{"compound": "lanthanum(001)/scheelite-structured YLF(112)", "method": "r2SCAN+rVV10", "remark": "this method failed a lab check: a work of adhesion's change between two substrates", "ideal work of separation [J m⁻²]": 0.670, "work of adhesion (capped at twice the metal surface energy) [J m⁻²]": 0.672, "Young–Dupré contact angle [deg]": 102}
{"compound": "rhombohedral boron(01-12) covered by orthorhombic beryllium silicon nitride (010)", "method": "r2SCAN+rVV10", "ideal work of separation [J m⁻²]": 4.47, "shortest nearest-neighbor distance across the interface [Å]": 1.59, "dipole-induced potential shift at the interface [eV]": -1.22}
{"compound": "Fm-3m ScS(100) on Fm-3m TaC(100)", "method": "r2SCAN+rVV10", "ideal work of separation [J m⁻²]": 1.17, "shortest nearest-neighbor distance across the interface [Å]": 2.27, "contact potential difference Φ(film) − Φ(substrate) [eV]": -0.574}
{"compound": "orthorhombic platinum digermanide (101) covered by cubic potassium(110), fit 2", "method": "r2SCAN+rVV10", "ideal work of separation [J m⁻²]": 1.10, "shortest nearest-neighbor distance across the interface [Å]": 3.21, "contact potential difference Φ(film) − Φ(substrate) [eV]": -2.34}